Simulation summary

DFT-HSE06 gives ordered Ge0.75Sn0.25Se0.5Te0.5 [P4mm, #99] a calculated min. direct gap of 0.701 eV. B3LYP predicts that ordered In0.5Ga0.5Se0.5Te0.5 [P-6m2, #187] has a calculated min. direct gap of 0.897 eV. DFT-PBEsol gives PbCu2SiTe4 [I222, #23] (on the lattice of BaCu2SiTe4) (remark: doubtful: the gap is so narrow that the bands may be crossed or inverted) a calculated min. direct gap of 0.184 eV. HSE06+D3 predicts that CO2 [Pa-3, #205] (-1.5% uniaxial strain along [110]) has a calculated min. direct gap of 8.551 eV. DFT-HSE06 predicts that ordered HfSn0.5Ge0.5O4 [Cmmm, #65] (on the lattice of Hf2TiGeO8) has a calculated min. direct gap of 4.013 eV. DFT-HSE06 predicts that Sn3Ge3S2Te4 [Pm, #6] has a calculated min. direct gap of 0.387 eV. HSE06+D3 predicts that C20H16Br2 [P-1] (at 3 GPa) has a calculated min. direct gap of 4.159 eV. DFT-HSE06 predicts that ordered CdS0.6Se0.4 [Immm, #71] (+2.25% shear strain between [001] and [100]) has a calculated min. direct gap of 0.905 eV, a strain-induced change in total energy of 1.296 meV per atom and a shear stress component of 0.857 GPa. DFT-HSE06 gives Ca2ScTaO6 [P4/mmm, #123] a calculated min. direct gap of 3.389 eV. v2-sregTM gives Sn2Pt3S5Se5 [P3m1, #156] a calculated min. direct gap of 1.090 eV. r2SCAN0 predicts that C22H12Se2 [P1, #1] has a calculated min. direct gap of 2.522 eV. PBE0 predicts that ZnSiP2 [Pna21, #33] has a calculated min. direct gap of 2.962 eV. In experiments on ZnSiP2 (chalcopyrite, I-42d), the smallest direct gap is 2.96 eV (298 K, at Gamma).